formula, space group, system, method, remark, substitution energy E_sub [eV]
AlTlS2, P6_3/mmc, "manganese replacing aluminum (MnAl), substitution level 1/8", optB88-vdW, doubtful: it includes the strain energy of another functional's geometry, 1.53